Simulation summary

* non-crystalline SiO2 with 4.1 F atoms per square nanometre, etch step (*O)3SiF + H(g) → (*O)2SiHF + *O• (H• breaking the Si-O back bond, from the Si side), four-coordinate silicon site, initial bond distances 1.56 Å to fluorine and 1.61, 1.62 and 1.63 Å to oxygen, 1.45 nm² cell: HSE06-D3(BJ)//r²SCAN+rVV10 (remark: not checked against measurements; one patch of a glass that a learned potential made; one site of one small amorphous model; the surface is metastable, as it has a lower form) adsorption energy E_ads prior to reaction, with negative values for exothermic adsorption -0.03 eV, product energy with respect to the separated reactants 0.99 eV
* β-Si3N4(0001) with 6.0 OH and 6.0 NH per nm², etch step (*N)2(*NH)Si(OH) + HF(g) → (*N)2(*NH)SiF + H2O(g) (HF replacing OH), 1.50 nm² cell: rev-vdW-DF2//r²SCAN+rVV10 (remark: not checked against measurements; the surface is metastable, as it has a lower form) adsorption energy ΔE_ads of the unreacted species (more negative = more strongly bound) -0.54 eV, ΣE(isolated products) − ΣE(isolated reactants) -0.28 eV
* Ge(100)-(2×1) with H-Ge-Ge-H surface dimers, reaction Ge-H* + Si2Cl6 → Ge-Si(SiCl3)Cl2* + HCl (ligand exchange on a hydrogen-ended surface; SiCl3 = trichlorosilyl), cell cross-section 1.28 nm² parallel to the surface: r²SCAN+rVV10 (remark: not checked against measurements) E_ads of the unreacted molecule (negative = bound) -0.50 eV, energy change on going from the separated reactants to the separated products 0.19 eV, energy change from the separated reactants to the separated products, at the energetically preferred site found 0.13 eV, ΔE_rxn from the separated reactants to the adsorbed products, prior to desorption 0.10 eV, energy of desorption of the gaseous product 0.09 eV
* Si(100)(2×1) with two H atoms per dimer (one on each Si), etch step (*Si)2(*SiH)Si• + PF5(g) → (*Si)2(*SiH)SiF + PF4(g) (the dangling bond taking F from PF5), computational cell spanning 1.18 nm² in the surface plane: HSE06-D3(BJ)//r²SCAN+rVV10 with a ωB97M-V cluster correction (remark: not checked against measurements) adsorption energy ΔE_ads of the unreacted species (more negative = more strongly bound) -0.18 eV
* hydroxylated α-phase Al2O3(0001) at 15.3 bridging OH per nm², reaction O-H* + TiF4 → O-TiF3* + HF (first ligand exchange), calculated in a cell of 1.37 square nanometers: rev-vdW-DF2//r²SCAN+rVV10 (remark: not checked against measurements) binding energy of the reactant to the surface (negative if bound) -0.94 eV, final-state energy with the by-product desorbed, referenced to the isolated reactants -0.74 eV, energy of the adsorbed products relative to the separated reactants, prior to desorption -1.53 eV, volatile by-product desorption energy 0.79 eV